Relaxed structures from a DFT study of interstitial O near the interface of amorphous SiO2 on amorphous InGaZnO4

They can include metastable forms and reference structures, such as a clean host or a free molecule. Learned potentials proposed many of the starting structures, and made any amorphous part.

A periodic cell (Ga20In20O151Si35Zn20, charge +2), relaxed in r2SCAN:
246
Lattice="11 0 0 0 11 0 0 0 26.3236" pbc="T T T"
Si 9.313 10.087 0.107
O 4.739 10.271 0.087
O 7.624 9.964 0.195
O 6.717 1.881 0.424
O 9.764 0.552 0.483
Zn 0.464 5.783 0.514
O 1.556 7.473 0.523
Zn 8.828 2.144 0.573
O 4.649 3.749 0.571
Ga 6.269 0.143 0.738
O 2.165 2.496 0.713
O 2.085 10.399 0.827
In 5.408 5.788 0.915
O 9.557 6.021 0.954
O 6.614 7.479 1.153
O 10.007 9.042 1.171
In 8.616 7.567 1.828
Zn 3.02 3.856 1.949
Ga 0.921 8.742 1.866
O 9.031 3.266 2.127
O 1.07 4.732 2.141
In 1.901 1.01 2.182
O 6.047 10.773 2.511
O 4.3 5.403 2.68
Zn 4.623 9.367 2.704
Ga 10.681 3.632 2.802
O 2.74 8.453 2.845
O 10.981 7.511 3.087
O 5.961 2.838 3.169
O 0.718 10.235 3.159
O 0.42 2.026 3.271
O 3.514 10.924 3.347
O 3.118 2.515 3.429
Zn 7.828 2.562 3.41
O 8.131 8.537 3.605
Zn 3.682 6.974 3.723
Ga 5.535 4.505 3.803
Zn 0.821 5.912 3.775
Zn 7.461 10.308 3.814
O 7.004 5.618 3.887
In 5.044 1.185 4.031
Ga 2.249 9.839 4.14
O 8.519 0.911 4.161
O 5.127 8.22 4.332
O 10.339 4.584 4.424
In 10.608 0.625 4.585
In 9.916 8.209 4.743
Zn 6.843 7.403 4.79
O 2.392 6.128 4.918
Ga 2.527 2.178 5.157
O 6.267 10.874 5.305
O 1.663 0.54 5.401
In 8.389 4.958 5.372
O 4.759 4.576 5.469
O 7.283 3.184 5.566
O 2.539 9.03 5.731
O 10.018 9.983 5.728
O 8.543 6.984 5.84
O 4.199 1.772 5.909
Zn 5.136 9.29 6.025
O 0.133 7.162 6.128
O 10.1 1.91 6.242
O 1.811 3.562 6.173
Zn 10.865 3.72 6.189
In 7.905 1.237 6.281
Ga 3.139 4.925 6.329
Ga 1.906 7.43 6.31
Ga 5.639 3.552 6.792
O 6.2 7.953 7.137
O 9.5 4.812 7.259
In 2.032 10.515 7.261
O 2.94 6.421 7.424
Ga 9.944 6.695 7.49
O 6.149 1.87 7.575
Zn 9.925 9.952 7.645
O 4.268 10.108 7.573
Ga 4.555 0.943 7.688
O 6.622 4.899 7.717
O 3.937 3.904 7.825
O 7.915 10.727 7.862
Ga 7.463 8.89 8.055
Zn 10.46 1.782 8.229
O 2.786 1.233 8.262
O 9.195 8.235 8.276
O 1.537 8.776 8.31
O 0.27 0.065 8.407
O 8.598 2.248 8.379
Ga 2.489 3.023 8.55
Zn 5.733 6.515 8.507
Ga 7.978 3.994 8.618
O 0.288 6.261 8.792
O 0.663 3.272 8.853
Ga 7.091 1.183 9.212
In 2.207 7.086 9.327
O 5.169 0.624 9.65
Ga 10.788 4.731 9.613
O 4.308 7.505 9.646
In 4.786 9.536 9.737
O 6.851 8.989 9.799
O 6.805 3.079 9.922
O 8.964 4.916 9.895
Zn 0.857 9.629 9.954
O 3.198 2.849 10.338
O 2.75 5.272 10.379
Zn 5.048 3.437 10.461
O 6.446 6.188 10.493
O 4.099 5.206 10.613
O 7.792 0.576 10.835
O 2.886 10.008 10.768
O 10.372 10.336 10.897
In 3.152 0.962 11.019
O 1.354 8.027 11.116
In 8.43 9.524 11.056
Ga 8.051 5.83 11.252
O 9.765 2.494 11.435
O 0.368 4.921 11.379
Ga 4.979 6.788 11.406
Zn 1.926 3.743 11.56
O 9.021 7.324 11.734
In 7.731 2.481 11.794
Ga 10.601 0.909 11.864
O 1.295 1.704 11.96
O 4.834 8.524 12.093
O 5.641 2.523 12.248
In 0.198 6.891 12.398
O 7.747 4.528 12.56
Zn 10.243 3.92 12.657
In 2.735 8.901 12.76
O 7.668 9.492 13.011
O 3.579 1.119 13.104
O 4.654 5.679 13.057
O 2.265 6.809 13.323
O 9.962 0.085 13.439
O 2.498 4.103 13.395
Si 5.096 1.551 13.502
O 5.952 0.173 13.573
Ga 5.802 9.214 13.581
O 10.197 5.563 13.702
Zn 8.588 7.885 13.676
O 10.487 8.407 13.734
O 1.412 10.217 13.722
Si 3.169 5.542 13.834
In 6.121 4.235 13.949
Zn 7.928 0.19 13.971
O 8.2 2.113 14.049
In 1.875 2.044 14.062
O 10.82 2.748 14.119
Si 10.889 9.917 14.159
O 6.631 7.687 14.381
O 4.101 9.218 14.519
O 5.198 2.565 14.724
Si 9.459 2.58 15.006
Si 9.762 5.489 15.264
O 3.457 5.568 15.425
O 8.667 6.697 15.483
O 9.069 4.059 15.56
O 6.409 5.295 15.607
Si 7.001 6.753 15.668
O 10.429 10.066 15.722
O 2.092 2.077 16.027
Si 4.062 9.716 16.085
O 9.758 1.577 16.226
O 0.066 5.698 16.154
O 5.419 10.592 16.227
O 7.925 10.802 16.384
O 2.759 10.575 16.459
Si 9.538 0.032 16.661
O 4.435 3.718 17.048
Si 3.618 5.089 16.98
O 6.626 7.479 17.046
O 4.196 8.507 17.131
Si 6.534 0.175 17.225
Si 2.47 1.024 17.17
O 6.327 1.769 17.397
O 2.123 4.928 17.598
Si 0.621 5.516 17.655
O 4.461 6.117 17.91
Si 5.234 7.525 17.89
O 3.8 1.418 18.024
Si 4.986 2.522 17.959
O 1.259 0.906 18.228
O 9.896 10.78 18.197
O 0.627 7.008 18.285
O 10.614 4.561 18.494
O 6.504 10.481 18.682
Si 10.907 0.719 19.071
O 10.073 2.089 19.279
O 5.719 8.064 19.343
O 5.383 3.099 19.422
O 2.644 8.115 19.622
Si 1.198 7.39 19.736
Si 10.345 3.595 19.766
Si 5.889 9.598 19.895
O 4.372 9.989 20.326
O 3.123 3.974 20.404
O 0.252 0.043 20.482
O 0.202 8.404 20.504
O 1.38 6.025 20.569
O 0.656 3.518 20.692
Si 4.703 3.853 20.667
O 9.116 4.144 20.694
O 5.227 5.378 20.862
Si 3.36 8.857 20.881
Si 1.795 4.562 21.086
O 6.758 9.769 21.237
Si 0.625 9.735 21.341
O 2.202 9.626 21.706
O 4.072 7.698 21.782
O 4.957 3.022 22.031
Si 5.017 6.42 22.081
Si 8.825 3.968 22.276
O 6.498 6.946 22.417
O 7.535 3.044 22.526
O 1.954 4.693 22.683
O 10.849 9.806 22.735
O 6.081 0.829 22.841
Si 6.767 10.365 22.765
O 8.911 8.036 22.864
Si 6.109 2.426 22.986
O 10.159 3.399 22.986
O 8.554 5.401 23.064
O 8.345 10.608 23.093
Si 7.86 6.882 23.235
O 4.388 5.578 23.351
Si 9.445 9.478 23.412
O 6.095 9.373 23.831
Si 2.942 5.039 23.895
O 5.782 2.86 24.521
Si 10.577 3.401 24.552
O 2.352 6.305 24.744
O 0.749 2.321 24.804
O 2.989 3.669 24.781
O 7.571 6.924 24.845
O 9.701 9.443 25.002
O 2.99 0.891 25.14
O 10.902 4.897 25.146
O 2.827 9.062 25.078
O 9.141 3.134 25.306
Si 2.256 2.347 25.415
In 8.705 5.238 25.59
In 6.167 8.447 25.621
Si 2.753 7.549 25.704
Si 3.142 10.445 25.904
Si 5.95 3.197 26.089
O 4.306 7.262 26.181
O 6.89 4.53 26.319

A periodic cell (Ga20In20O151Si35Zn20, charge +2), relaxed in r2SCAN:
246
Lattice="11 0 0 0 11 0 0 0 26.3236" pbc="T T T"
Si 9.318 10.09 0.109
O 4.742 10.273 0.089
O 7.629 9.96 0.192
O 6.723 1.885 0.433
O 9.763 0.553 0.496
Zn 0.458 5.788 0.536
O 1.552 7.476 0.515
Zn 8.84 2.153 0.587
O 4.652 3.748 0.584
Ga 6.279 0.145 0.732
O 2.169 2.5 0.723
O 2.087 10.402 0.825
In 5.398 5.791 0.915
O 9.549 6.031 0.958
O 6.593 7.492 1.163
O 10.008 9.041 1.173
In 8.6 7.578 1.819
Ga 0.924 8.739 1.86
Zn 3.014 3.865 1.957
O 9.047 3.281 2.142
In 1.911 1.008 2.187
O 1.079 4.744 2.161
O 6.061 10.766 2.505
O 4.3 5.407 2.689
Zn 4.639 9.351 2.683
Ga 10.701 3.631 2.816
O 2.766 8.444 2.826
O 0.011 7.504 3.089
O 5.976 2.832 3.179
O 0.735 10.226 3.158
O 0.427 2.017 3.266
O 3.526 10.923 3.333
O 3.121 2.533 3.446
Zn 7.842 2.538 3.398
O 8.148 8.529 3.611
Ga 5.535 4.501 3.794
Zn 0.846 5.918 3.82
Zn 3.68 6.977 3.755
Zn 7.47 10.296 3.813
O 7.009 5.606 3.892
In 5.062 1.169 4.019
Ga 2.272 9.817 4.12
O 8.538 0.894 4.161
O 5.145 8.213 4.323
O 10.387 4.559 4.46
In 10.629 0.62 4.59
In 9.941 8.199 4.74
Zn 6.857 7.394 4.795
O 2.41 6.137 4.967
Ga 2.56 2.182 5.172
In 8.423 4.944 5.341
O 6.272 10.862 5.301
O 1.69 0.552 5.391
O 4.763 4.565 5.474
O 7.304 3.175 5.575
O 2.568 9.017 5.71
O 10.09 9.963 5.737
O 8.558 6.969 5.829
O 4.246 1.801 5.9
Zn 5.134 9.284 6.011
O 0.145 7.113 6.118
O 10.118 1.896 6.249
Zn 10.884 3.698 6.245
In 7.932 1.216 6.278
O 1.877 3.537 6.297
Ga 3.168 4.96 6.331
Ga 1.892 7.479 6.436
Ga 5.684 3.515 6.737
O 6.207 7.948 7.122
In 2.029 10.502 7.234
O 9.479 4.8 7.26
O 2.959 6.388 7.474
Ga 9.937 6.681 7.48
O 6.166 1.835 7.564
O 4.274 10.097 7.569
Ga 4.559 0.929 7.663
O 6.596 4.885 7.724
Zn 9.947 9.919 7.655
O 7.95 10.712 7.846
O 4.021 3.851 7.912
Ga 7.467 8.893 8.043
O 2.784 1.225 8.191
O 1.538 8.703 8.2
Zn 10.439 1.728 8.252
O 9.188 8.213 8.273
O 0.297 0.03 8.42
O 8.59 2.237 8.391
Ga 2.411 2.997 8.437
Zn 5.732 6.547 8.494
Ga 7.988 3.995 8.593
O 0.604 3.268 8.809
O 0.28 6.248 8.792
Ga 7.08 1.203 9.21
In 2.181 7.095 9.363
O 5.142 0.64 9.646
Ga 10.769 4.723 9.62
O 4.286 7.525 9.65
In 4.776 9.546 9.74
Zn 4.942 3.617 9.822
O 6.846 9.018 9.783
O 6.747 3.105 9.886
O 8.944 4.916 9.89
Zn 0.91 9.686 9.959
O 3.143 2.888 10.247
O 2.72 5.333 10.461
O 6.431 6.231 10.471
O 4.082 5.243 10.595
O 2.865 10.071 10.739
O 7.763 0.596 10.833
O 10.365 10.363 10.879
In 3.254 1.03 11.005
In 8.436 9.54 11.038
O 1.346 8.059 11.114
Ga 8.032 5.844 11.237
O 9.726 2.501 11.439
O 0.351 4.912 11.379
Ga 4.963 6.798 11.415
Zn 1.935 3.748 11.539
O 9.015 7.33 11.72
In 7.671 2.527 11.758
Ga 10.602 0.931 11.854
O 1.305 1.726 11.944
O 4.812 8.549 12.085
O 5.655 2.504 12.326
In 0.19 6.897 12.391
O 7.727 4.553 12.547
Zn 10.219 3.922 12.658
In 2.717 8.931 12.755
O 7.655 9.495 12.983
O 3.582 1.084 13.104
O 4.619 5.715 13.059
O 2.231 6.833 13.336
O 9.949 0.092 13.422
O 2.48 4.119 13.386
Si 5.091 1.53 13.545
O 5.947 0.15 13.637
Ga 5.784 9.216 13.587
O 10.192 5.564 13.699
Zn 8.573 7.889 13.66
O 10.47 8.416 13.72
O 1.392 10.234 13.723
Si 3.137 5.564 13.835
Zn 7.93 0.208 13.91
In 6.045 4.208 13.887
In 1.873 2.049 14.04
O 8.184 2.121 14.05
O 10.804 2.743 14.112
Si 10.869 9.925 14.152
O 6.62 7.691 14.359
O 4.08 9.215 14.525
O 5.124 2.555 14.766
Si 9.443 2.579 15.005
Si 9.746 5.49 15.258
O 3.427 5.573 15.427
O 6.384 5.274 15.539
O 8.64 6.691 15.462
O 9.066 4.059 15.565
Si 6.973 6.731 15.635
O 10.401 10.067 15.712
O 2.09 2.079 16.007
Si 4.04 9.714 16.092
O 9.744 1.576 16.225
O 0.039 5.716 16.16
O 5.395 10.586 16.251
O 7.907 10.798 16.403
O 2.737 10.576 16.464
Si 9.517 0.032 16.661
Si 3.59 5.09 16.98
O 6.589 7.442 17.019
O 4.422 3.729 17.056
O 4.169 8.501 17.132
Si 6.52 0.177 17.233
Si 2.457 1.032 17.162
O 6.312 1.772 17.395
O 2.095 4.917 17.596
Si 0.597 5.517 17.658
O 4.425 6.117 17.919
Si 5.211 7.517 17.882
O 3.783 1.427 18.019
Si 4.973 2.527 17.957
O 1.24 0.936 18.213
O 9.894 10.779 18.194
O 0.615 7.004 18.296
O 10.591 4.561 18.497
O 6.494 10.495 18.696
Si 10.897 0.725 19.066
O 10.054 2.087 19.29
O 5.717 8.065 19.326
O 5.374 3.096 19.424
O 2.634 8.108 19.63
Si 1.188 7.385 19.745
Si 10.332 3.595 19.771
Si 5.881 9.595 19.894
O 4.363 9.983 20.326
O 3.119 3.976 20.41
O 0.264 0.043 20.469
O 0.193 8.403 20.511
O 1.369 6.023 20.583
O 0.65 3.514 20.688
Si 4.7 3.854 20.669
O 9.11 4.146 20.708
O 5.227 5.379 20.861
Si 3.352 8.852 20.885
Si 1.787 4.557 21.09
O 6.747 9.759 21.24
Si 0.621 9.738 21.339
O 2.196 9.621 21.712
O 4.072 7.696 21.784
O 4.959 3.027 22.034
Si 5.016 6.417 22.083
Si 8.824 3.969 22.29
O 6.497 6.941 22.424
O 7.536 3.043 22.544
O 1.948 4.68 22.688
O 10.837 9.822 22.728
O 6.074 0.829 22.84
Si 6.756 10.363 22.765
O 8.911 8.037 22.873
Si 6.106 2.425 22.992
O 10.162 3.404 22.998
O 8.553 5.401 23.081
O 8.333 10.606 23.1
Si 7.858 6.885 23.244
O 4.384 5.574 23.349
Si 9.442 9.484 23.415
O 6.079 9.373 23.831
Si 2.937 5.041 23.895
O 5.777 2.853 24.529
Si 10.58 3.406 24.564
O 2.346 6.316 24.728
O 0.751 2.324 24.816
O 2.989 3.679 24.794
O 7.567 6.932 24.855
O 9.711 9.454 25.002
O 2.996 0.898 25.146
O 2.83 9.068 25.076
O 10.906 4.899 25.163
O 9.143 3.137 25.315
Si 2.259 2.353 25.425
In 8.706 5.241 25.595
In 6.156 8.45 25.62
Si 2.748 7.553 25.695
Si 3.145 10.449 25.904
Si 5.951 3.199 26.095
O 4.3 7.259 26.173
O 6.886 4.537 26.318

A periodic cell (Ga20In20O151Si35Zn20, charge +2), relaxed in r2SCAN:
246
Lattice="11 0 0 0 11 0 0 0 26.3236" pbc="T T T"
O 6.878 4.552 0.003
Si 9.31 10.097 0.113
O 4.711 10.289 0.137
O 7.618 9.981 0.195
O 6.719 1.904 0.428
O 9.765 0.559 0.489
Zn 0.454 5.803 0.533
O 1.545 7.488 0.516
Zn 8.839 2.157 0.559
O 4.642 3.76 0.587
Ga 6.268 0.166 0.728
O 2.142 2.518 0.725
O 2.047 10.415 0.828
In 5.397 5.811 0.907
O 9.55 6.04 0.977
O 6.611 7.499 1.164
O 9.996 9.053 1.184
Zn 3.02 3.881 1.949
In 8.61 7.58 1.866
Ga 0.91 8.762 1.859
O 9.067 3.279 2.12
In 1.891 1.028 2.185
O 1.085 4.762 2.163
O 6.06 10.826 2.509
O 4.305 5.436 2.679
Zn 4.627 9.404 2.651
Ga 10.706 3.649 2.813
O 2.728 8.477 2.816
O 10.982 7.527 3.093
O 6.006 2.879 3.19
O 0.713 10.258 3.178
O 0.453 2.056 3.318
O 3.51 10.951 3.325
O 3.154 2.541 3.427
Zn 7.858 2.533 3.363
O 8.148 8.566 3.645
Zn 3.693 7.021 3.717
Ga 5.558 4.553 3.782
Zn 0.838 5.944 3.81
Zn 7.459 10.333 3.811
O 7.015 5.68 3.894
In 5.033 1.23 4.007
Ga 2.263 9.844 4.113
O 8.544 0.924 4.187
O 5.133 8.278 4.275
O 10.36 4.592 4.441
In 10.63 0.644 4.621
Zn 6.844 7.458 4.842
In 9.956 8.235 4.763
O 2.409 6.197 4.933
Ga 2.531 2.224 5.149
In 8.423 4.976 5.314
O 6.257 10.933 5.284
O 1.68 0.593 5.43
O 4.779 4.608 5.448
O 7.298 3.224 5.629
O 2.602 9.086 5.711
O 10.088 9.992 5.769
O 4.209 1.821 5.917
O 8.603 6.984 5.851
Zn 5.088 9.388 5.958
O 1.811 3.632 6.12
O 0.197 7.155 6.135
Zn 10.867 3.728 6.234
In 7.902 1.238 6.294
O 10.097 1.921 6.286
Ga 3.146 4.958 6.267
Ga 1.959 7.522 6.388
Ga 5.656 3.528 6.731
O 6.203 8 6.968
O 9.452 4.818 7.268
In 2.053 10.561 7.268
O 3.193 6.5 7.357
Ga 9.962 6.7 7.47
O 6.154 1.858 7.582
O 4.261 10.15 7.569
Ga 4.544 0.976 7.707
Zn 9.918 9.962 7.688
O 3.949 3.852 7.785
O 6.461 4.903 7.821
O 7.92 10.699 7.853
Ga 7.45 8.848 8.022
Zn 5.28 6.612 8.091
O 1.58 8.729 8.205
Zn 10.462 1.772 8.268
O 9.195 8.221 8.271
O 0.305 0.055 8.434
O 2.8 1.278 8.36
O 8.593 2.263 8.401
Ga 7.975 4.038 8.575
Ga 2.503 3.076 8.655
O 0.346 6.22 8.748
O 0.661 3.297 8.828
Ga 7.062 1.209 9.235
In 2.22 7.092 9.327
Ga 10.775 4.737 9.64
O 4.332 7.561 9.608
O 5.177 0.615 9.672
O 3.384 5.261 9.678
O 6.849 8.899 9.768
In 4.806 9.55 9.792
O 6.775 3.091 9.903
Zn 5.117 4.07 9.874
O 8.928 4.959 9.889
Zn 0.938 9.675 9.955
O 3.358 3.028 10.399
O 6.122 5.759 10.668
O 7.775 0.553 10.834
O 2.886 10.095 10.776
O 10.37 10.331 10.843
In 3.298 1.077 10.992
O 3.148 5.714 11.036
In 8.437 9.477 11.01
O 1.366 8.039 11.089
Ga 7.894 5.767 11.25
O 9.769 2.489 11.377
O 0.458 4.931 11.352
Ga 4.788 6.726 11.465
Zn 2.134 3.929 11.635
O 8.867 7.274 11.693
Ga 10.645 0.922 11.801
In 7.73 2.5 11.77
O 1.353 1.698 11.909
O 4.804 8.496 12.102
O 5.72 2.474 12.384
In 0.245 6.863 12.4
Zn 10.307 3.89 12.617
O 7.783 4.498 12.604
In 2.728 8.952 12.772
O 7.644 9.451 12.966
O 3.616 1.064 13.109
O 4.609 5.667 13.163
O 9.952 0.068 13.358
O 2.244 6.848 13.398
O 2.45 4.132 13.531
Si 5.118 1.491 13.577
Zn 8.551 7.822 13.632
O 10.442 8.399 13.634
Ga 5.784 9.167 13.608
O 5.961 0.103 13.669
O 10.236 5.538 13.68
O 1.378 10.211 13.744
Zn 7.948 0.17 13.835
In 6.065 4.187 13.897
Si 3.135 5.577 13.947
In 1.879 2.005 14.022
O 8.208 2.064 14.041
O 10.83 2.686 14.08
Si 10.842 9.896 14.114
O 6.633 7.673 14.411
O 4.087 9.201 14.546
O 5.152 2.525 14.793
Si 9.476 2.533 14.979
Si 9.78 5.45 15.234
O 8.666 6.646 15.443
O 9.103 4.016 15.531
O 3.413 5.642 15.534
O 6.409 5.235 15.564
Si 7.004 6.689 15.666
O 10.331 10.011 15.661
O 2.122 2.008 15.988
Si 4.055 9.679 16.122
O 9.773 1.533 16.203
O 0.065 5.678 16.153
O 5.386 10.584 16.282
O 7.898 10.788 16.44
O 2.739 10.508 16.523
Si 9.51 10.998 16.648
O 4.403 3.72 17.072
Si 3.585 5.094 17.057
O 6.64 7.371 17.07
O 4.226 8.447 17.133
Si 2.469 0.992 17.17
Si 6.516 0.177 17.257
O 6.312 1.774 17.411
O 2.09 4.917 17.669
Si 0.584 5.503 17.669
Si 5.255 7.479 17.92
O 3.792 1.403 18.027
Si 4.967 2.517 17.97
O 4.451 6.089 18.005
O 1.255 0.936 18.227
O 9.93 10.745 18.171
O 0.572 6.996 18.297
O 10.568 4.544 18.49
O 6.485 10.503 18.725
Si 10.903 0.71 19.056
O 10.048 2.067 19.275
O 5.357 3.092 19.436
O 5.745 8.06 19.355
O 2.6 8.101 19.622
Si 1.15 7.383 19.744
Si 10.322 3.574 19.763
Si 5.872 9.595 19.915
O 4.343 9.964 20.321
O 3.112 4.01 20.423
O 0.254 0.039 20.469
O 0.161 8.404 20.514
O 1.326 6.024 20.59
O 0.643 3.506 20.678
Si 4.691 3.859 20.679
O 9.096 4.123 20.694
O 5.25 5.372 20.877
Si 3.327 8.838 20.877
Si 1.765 4.564 21.093
Si 0.601 9.735 21.341
O 6.723 9.771 21.268
O 2.176 9.606 21.713
O 4.045 7.679 21.772
O 4.937 3.026 22.042
Si 5.006 6.417 22.087
Si 8.809 3.973 22.278
O 6.472 6.969 22.444
O 7.521 3.049 22.543
O 1.923 4.686 22.693
O 10.82 9.832 22.732
Si 6.737 10.376 22.789
O 6.058 0.841 22.863
O 8.894 8.048 22.869
Si 6.091 2.438 22.999
O 10.152 3.42 22.988
O 8.538 5.412 23.048
O 8.315 10.614 23.123
Si 7.849 6.889 23.237
O 4.369 5.572 23.349
Si 9.427 9.49 23.422
Si 2.919 5.048 23.895
O 6.052 9.397 23.86
O 5.763 2.878 24.532
Si 10.566 3.426 24.555
O 2.342 6.328 24.731
O 0.732 2.339 24.813
O 2.971 3.689 24.799
O 7.57 6.931 24.851
O 9.697 9.447 25.01
O 2.82 9.083 25.085
O 2.979 0.91 25.159
O 10.895 4.916 25.161
O 9.124 3.16 25.3
Si 2.238 2.365 25.427
In 8.703 5.259 25.613
In 6.174 8.454 25.631
Si 2.742 7.565 25.698
Si 3.123 10.461 25.919
Si 5.942 3.217 26.097
O 4.297 7.278 26.176

A periodic cell (Ga20In20O151Si35Zn20, charge +1, net moment 1 μB), relaxed in r2SCAN:
246
Lattice="11 0 0 0 11 0 0 0 26.3236" pbc="T T T"
Si 9.327 10.097 0.078
O 4.732 10.302 0.088
O 7.634 10.001 0.173
O 9.808 0.563 0.395
O 6.751 1.911 0.463
Zn 0.484 5.805 0.512
O 1.558 7.5 0.499
Zn 8.872 2.146 0.568
O 4.655 3.761 0.569
Ga 6.273 0.173 0.722
O 2.129 2.547 0.693
O 2.064 10.451 0.8
In 5.421 5.809 0.909
O 9.59 6.05 0.961
O 6.694 7.454 1.121
O 10.013 9.061 1.146
Zn 2.991 3.924 1.937
In 8.674 7.574 1.905
Ga 0.883 8.78 1.863
O 9.043 3.319 2.079
In 1.842 1.063 2.153
O 1.073 4.805 2.162
O 5.993 10.855 2.484
O 4.272 5.482 2.643
Zn 4.54 9.477 2.638
Ga 10.662 3.718 2.809
O 2.64 8.534 2.809
O 5.944 2.942 3.14
O 10.888 7.566 3.092
O 0.65 10.318 3.143
O 3.445 0.002 3.322
O 0.417 2.114 3.282
Zn 7.802 2.62 3.329
O 3.113 2.571 3.371
O 8.118 8.643 3.605
Zn 3.631 7.066 3.678
Ga 5.544 4.615 3.764
O 7.005 5.751 3.81
Zn 0.768 5.989 3.84
Zn 7.388 10.396 3.802
In 4.961 1.311 3.993
O 8.472 0.99 4.133
Ga 2.179 9.921 4.115
O 5.068 8.335 4.215
O 10.278 4.68 4.402
In 10.548 0.731 4.595
Zn 6.779 7.533 4.737
In 9.893 8.308 4.786
O 2.343 6.325 4.914
Ga 2.419 2.307 5.081
O 6.166 0.012 5.25
In 8.362 5.075 5.32
O 1.592 0.667 5.416
O 4.761 4.763 5.408
O 7.22 3.329 5.547
O 2.554 9.183 5.706
O 8.48 7.103 5.846
O 10.047 10.074 5.761
O 4.069 1.889 5.869
O 1.71 3.786 5.892
Zn 4.968 9.494 5.887
In 7.849 1.373 6.243
O 10.024 2.004 6.23
Ga 3.074 5.033 6.199
O 0.126 7.226 6.161
Zn 10.812 3.803 6.265
Ga 1.894 7.636 6.416
Ga 5.615 3.712 6.754
O 6.007 8.111 6.953
O 9.396 4.912 7.224
O 3.138 6.572 7.331
In 1.949 10.701 7.279
O 6.07 2.009 7.518
Ga 9.859 6.788 7.493
O 4.125 10.341 7.494
Ga 4.42 1.197 7.65
O 3.903 4.025 7.659
O 6.541 5.058 7.724
Zn 9.788 10.103 7.673
O 7.774 10.76 7.769
Zn 5.179 6.547 7.927
Ga 7.34 8.895 7.93
Zn 10.434 1.886 8.246
O 9.074 8.34 8.245
O 1.629 8.769 8.182
O 0.226 0.112 8.448
O 8.504 2.31 8.357
O 2.764 1.541 8.499
Ga 7.934 4.101 8.582
O 0.621 3.377 8.692
Ga 2.606 3.474 8.862
O 0.097 6.472 8.873
Ga 6.979 1.242 9.105
In 2.153 7.06 9.315
In 4.708 9.602 9.481
O 5.165 0.66 9.567
Ga 10.948 4.819 9.636
O 4.293 7.483 9.58
O 6.701 8.848 9.694
O 2.279 5.094 9.778
O 8.991 4.926 9.88
Zn 0.872 9.622 9.871
O 6.747 3.184 9.957
O 7.785 0.503 10.637
O 3.574 3.152 10.611
O 2.902 10.095 10.563
In 3.228 1.139 10.72
In 8.282 9.467 10.923
O 10.282 10.085 10.871
O 6.209 5.807 10.959
Zn 5.317 3.886 11.123
O 1.397 8.075 11.146
Ga 8.028 5.704 11.258
Ga 5.009 7.1 11.255
O 9.955 2.36 11.376
In 7.946 2.405 11.474
O 0.36 4.996 11.459
Zn 2.31 4.413 11.633
Ga 10.624 0.699 11.688
O 8.856 7.293 11.717
O 1.369 1.231 11.824
O 4.927 8.737 12.072
O 3.378 6.293 12.172
In 10.992 6.98 12.189
O 6.082 2.232 12.489
O 8.175 4.326 12.519
In 2.85 9.32 12.594
Zn 10.345 3.859 12.662
O 3.765 0.77 12.856
O 2.682 7.046 13.018
O 7.626 9.523 12.959
O 5.029 4.607 13.12
O 9.969 0.076 13.412
O 2.58 3.574 13.391
Si 5.131 1.363 13.495
O 10.341 5.626 13.712
Zn 8.552 7.917 13.653
O 10.474 8.414 13.686
Ga 5.829 9.206 13.675
O 1.412 10.253 13.839
Zn 7.989 0.217 13.898
In 1.793 1.585 13.87
O 6.005 0.13 14.054
O 10.887 2.644 14.133
In 6.837 3.814 14.072
Si 3.942 3.992 14.166
Si 10.858 9.906 14.16
O 8.213 2.129 14.293
O 6.639 7.617 14.385
O 4.097 9.193 14.533
O 4.761 2.56 14.601
Si 9.6 2.552 15.098
Si 9.884 5.526 15.237
O 3.639 4.989 15.41
O 6.547 5.131 15.549
O 8.715 6.671 15.456
O 9.212 4.071 15.561
Si 7.052 6.629 15.63
O 10.409 10.024 15.722
O 2.276 1.742 15.835
Si 4.044 9.488 16.144
O 0.148 5.707 16.18
O 9.83 1.532 16.32
O 7.956 10.718 16.446
O 5.415 10.286 16.466
O 2.736 10.289 16.613
Si 9.555 10.976 16.707
Si 3.687 4.84 17.038
O 6.65 7.299 17.032
O 4.146 8.148 17.023
Si 2.494 0.825 17.124
O 4.459 3.462 17.216
Si 6.575 10.986 17.308
O 6.303 1.575 17.449
O 2.169 4.847 17.611
Si 0.673 5.457 17.672
O 4.564 5.874 17.93
Si 5.255 7.324 17.866
O 1.226 0.905 18.119
O 3.777 1.176 18.082
Si 4.974 2.258 18.11
O 9.93 10.694 18.236
O 0.654 6.945 18.306
O 10.662 4.484 18.489
O 6.653 10.359 18.79
Si 10.953 0.665 19.061
O 10.107 2.019 19.311
O 5.715 7.952 19.296
O 5.375 2.833 19.57
O 2.663 8.07 19.606
Si 1.222 7.344 19.747
Si 10.373 3.535 19.774
Si 5.936 9.456 19.92
O 4.421 9.893 20.318
O 3.144 3.921 20.413
O 0.392 10.997 20.45
O 0.231 8.362 20.516
O 1.413 5.981 20.575
O 0.677 3.481 20.712
Si 4.709 3.732 20.734
O 9.121 4.078 20.67
O 5.293 5.244 20.885
Si 3.395 8.776 20.875
Si 1.821 4.521 21.102
O 6.768 9.615 21.282
Si 0.681 9.691 21.345
O 4.101 7.588 21.735
O 2.252 9.537 21.727
O 4.9 2.956 22.132
Si 5.068 6.333 22.07
Si 8.817 3.933 22.258
O 6.532 6.911 22.378
O 7.509 3.028 22.509
O 1.991 4.683 22.689
O 10.872 9.802 22.716
O 6.107 0.776 22.806
O 8.946 8.01 22.827
Si 6.785 10.306 22.77
Si 6.113 2.368 23.018
O 10.153 3.372 22.97
O 8.576 5.381 23
O 8.365 10.575 23.064
Si 7.895 6.853 23.203
O 4.436 5.538 23.36
Si 9.469 9.45 23.392
Si 2.973 5.047 23.904
O 6.109 9.344 23.853
Si 10.578 3.422 24.538
O 5.81 2.779 24.556
O 2.398 6.339 24.717
O 0.759 2.345 24.766
O 3.009 3.688 24.792
O 7.607 6.904 24.807
O 9.699 9.411 24.98
O 2.999 0.924 25.127
O 10.917 4.915 25.126
O 2.835 9.092 25.07
O 9.143 3.159 25.292
Si 2.252 2.372 25.407
In 8.723 5.251 25.633
In 6.227 8.438 25.642
Si 2.769 7.581 25.701
Si 3.139 10.478 25.899
Si 5.963 3.202 26.109
O 4.322 7.299 26.189
O 6.882 4.552 26.286
